Simulation summary

## Sr2CaIr [Pnma], neutral Ca vacancy, 32-atom cell, from the pure elements
HSE06 results
remark: doubtful: it includes the strain energy of another functional's geometry
formation energy: 1.96 eV

## BFe₆Si₂ [P31m], Fe_Si (q = 0) center, relative to the pure elements, supercell of 27 atoms
r²SCAN results
formation energy: 1.57 eV

## MgCd₂Zn₄O₇ (magnesium cadmium zinc oxide) [Cm], V_Cd (q = 0) center (site 2 of 2), relative to the pure elements, supercell of 42 atoms
BEEF-vdW results
remark: doubtful: it includes the strain energy of another functional's geometry
formation energy: 2.71 eV

## ordered Mg₀.₅Cd₀.₂₅Zn₀.₂₅Te [R3m], Mg_Cd (q = 0) center, relative to the pure elements, supercell of 32 atoms
AM05 results
remark: doubtful: it includes the strain energy of another functional's geometry
formation energy: -0.79 eV

## La2FePdO6 [R-3], neutral Fe-on-La antisite, 30-atom cell, from the pure elements
r2SCAN+rVV10 results
remark: not the ground state
formation energy: 7.03 eV

## ordered Sc₀.₄Ga₀.₂Al₀.₄N [R3̄m], Al_Ga (q = 0) center, relative to the pure elements, supercell of 40 atoms
rev-vdW-DF2 results
remark: doubtful: it includes the strain energy of another functional's geometry
formation energy: -2.51 eV

## intermetallic AuCu₅Zn₂ [Pbam], V_Zn (q = 0) center, relative to the pure elements, supercell of 32 atoms
r2SCAN+SOC results
formation energy: 1.24 eV

## IK₅O₂Pd [P4/mmm], V_O (q = 0) center, relative to the pure elements, supercell of 36 atoms
r²SCAN results
formation energy: 4.41 eV

## Hf2NbTe6, neutral Te vacancy (next to 3 Hf) in a sheet, 27-atom cell, from the pure elements
PET-MAD-S 1.6 (machine-learned potential) results
formation energy: 2.34 eV

## As₅Ga₆Sb [P3m1], V_As (q = 0) center (site 2 of 5), relative to the pure elements, supercell of 36 atoms
MACE-MPA-0+D3(BJ) (machine-learned potential) results
formation energy: 2.69 eV

## intermetallic Sr₅InGa₅ [P6̄m2], Gaᵢ (q = 0) center, relative to the pure elements, supercell of 33 atoms
r²SCAN results
remark: doubtful: it includes the strain energy of another functional's geometry
formation energy: 1.05 eV

## intermetallic Pt₃Cu₂Al₁₀ [I4/mmm], V_Al (q = 0) center (next to 4 Cu), relative to the pure elements, supercell of 30 atoms
r2SCAN+SOC results
remark: doubtful: it includes the strain energy of another functional's geometry
formation energy: 2.36 eV

## Ge₂Sc₅Te₂ [Cmce], V_Te (q = 0) center, relative to the pure elements, supercell of 36 atoms
r²SCAN results
formation energy: 4.15 eV

## Ba₂ScRuO₆ (barium scandium ruthenium oxide) [Fm3̄m], Scᵢ (q = 0) center, relative to the pure elements, supercell of 30 atoms
PBEsol results
remark: not the ground state; doubtful: the cell isn't fully relaxed
formation energy: -1.38 eV

## As₃PS₂Sc₆ [C2/m], P_As (q = 0) center (site 1 of 2), relative to the pure elements, supercell of 36 atoms
PET-MAD-S 1.6 (machine-learned potential) results
formation energy: -0.24 eV

## KYIn₂I₆ (potassium yttrium indium iodide) [R3], V_In (q = 0) center (site 2 of 2), relative to the pure elements, supercell of 30 atoms
SevenNet-0 (machine-learned potential) results
formation energy: 0.14 eV